tetragonal Pb3SnTe4 (P4/mmm) by r²SCAN → heat of formation -0.4 eV atom⁻¹
ilmenite-type zinc metatitanate (R-3), uniaxial strain ε = +0.75% along [0001] by r²SCAN → average transverse strain -0.161 %
trigonal Hf2NbC3 (P-3m1), uniaxial strain ε = +0.8% along [0001] by AM05 → density of states within about 0.2 eV of the Fermi energy 0.271 states/eV per atom
monoclinic ordered Ta0.5Nb0.5PtZn4 (C2/m) by rev-vdW-DF2 (remark: doubtful: it includes the strain energy of another functional's geometry) → heat of formation -0.1 eV atom⁻¹
rhombohedral In4NP3 (R3m), under biaxial strain of +2% in the (0001) plane by GGA-PBEsol (remark: without LO-TO splitting) → highest phonon wavenumber at q = 0 (without LO–TO splitting) 488 1/cm
monoclinic PtAu2 (C2/m), uniaxial strain ε = +1.2% along [100] by r²SCAN → mean atomic volume 17 Å^3/atom
hexagonal WZrGe2 (P-6m2) by r²SCAN → bulk resistivity at room temperature 29 μΩ-cm
orthorhombic Li2GeSSe2 (Cmc21) by GGA-PBEsol → heat of formation -0.8 eV atom⁻¹
WO3 (P4/nmm), -1.2% biaxial strain in the (100) plane by rev-vdW-DF2 → maximum zone-centre phonon frequency ω_max of the modelled cell 1060 1/cm, strain energy 3.245 meV atom⁻¹, average in-plane stress (tensile positive) -3.190 GPa
rhombohedral Ga2Al3N3P2 (R3m), at 5 GPa by r²SCAN → lowest zone-center optical phonon frequency (negative if imaginary) 68.10 1/cm
hexagonal MgSn5 (P-62m), uniaxial ε_[0001] = +2.25%, ε_⊥ = 0 by optB88-vdW → calculated band gap E_g 0.0 eV
monoclinic sulfur trioxide (P21/c) by SevenNet-l3i5+D3(BJ) (machine-learned potential) → lowest zone-center optical phonon frequency (negative if imaginary) 34.70 1/cm